r2SCAN+rVV10 gives Ba<sub>2</sub>Sr<sub>2</sub>MgCdMo<sub>2</sub>O<sub>12</sub> (space group #148) a calculated minimum direct band gap of 2.75 eV.
DFT-HSE06 predicts that Cs<sub>2</sub>MgH<sub>4</sub> (space group #139) has a calculated band gap of 4.06 eV.